DFT results

formula	space group	case	functional	substitution energy [eV]
Zn<sub>3</sub>S<sub>2</sub>Se	P2<sub>1</sub>	P-on-S substitution (site 1 of 2), 1 in 8	PBEsol	2.1